DFT results

formula; system; functional; remark; energy relative to 0.75 perovskite SrTiO3 + 0.25 perovskite SrZrO3 [meV per formula unit]
perovskite superlattice with SrTiO₃ and SrZrO₃ layered parallel to the (110) plane; alternating 3 and 1 cation planes, zero stress; HSE06 on r2SCAN+rVV10 geometries; not checked against measurements; 74.0